Simulation summary

When the reaction Ru(acac)3* → Ru(acac)2* + acac* on Ru(10-15) precovered with 8.9 H per nm² (1.69 nm² cell, acac: acetylacetonate) is calculated with harmonic transition-state theory on RPBE//rev-vdW-DF2 (remark: may be too fast, as any rise to the separated fragments isn't counted), the log10 γ (reaction probability per gas-phase collision with the surface, no blocking by the layer, 300 °C) is -22.1. When the reaction H2O* → OH* + H* on Ir(111) precovered with 1.9 (MeCp) per nm² (1.61 nm² cell) is calculated with harmonic transition-state theory on r²SCAN+rVV10//rev-vdW-DF2 (remark: the same calculation in rev-vdW-DF2 missed its lab check on clean surfaces' barriers; any barrier to entering the layer is left out), the log10 γ (reaction probability per gas-phase collision with the surface, no blocking by the layer, 300 °C) is -3.6. We ran harmonic transition-state theory on r²SCAN+rVV10//rev-vdW-DF2 on RhCl(PF3)2* → Rh(PF3)2* + Cl* on Rh(211) precovered with 11.2 B/nm² (1.78 nm² cell) (remark: the same calculation in rev-vdW-DF2 missed its lab check on clean surfaces' barriers; the surface itself rearranges; only an estimate, as no saddle converged; the slab's lower magnetic state isn't used; may be too fast, as any rise to the separated fragments isn't counted) and found that its log₁₀ of the surface reaction probability per collision from the gas phase at 300 °C is 0.0. We ran harmonic transition-state theory on r²SCAN+rVV10//rev-vdW-DF2 on the reaction MoO2(acac)2* → MoO2(CH3C(O)CC(CH3)O)(acac)* + H* on Mo(110) precovered with 24.0 B per nm² (1.75 nm² cell, acac: acetylacetonate) (remark: the same calculation in rev-vdW-DF2 missed its lab check on clean surfaces' barriers; the barrier may be too high, as the path starts above the reactants' lowest state; the search may have missed a lower arrangement of the layer; may be too fast, as any rise to the separated fragments isn't counted) and found that its log₁₀ of the surface reaction probability per collision from the gas phase at 300 °C is 0.0.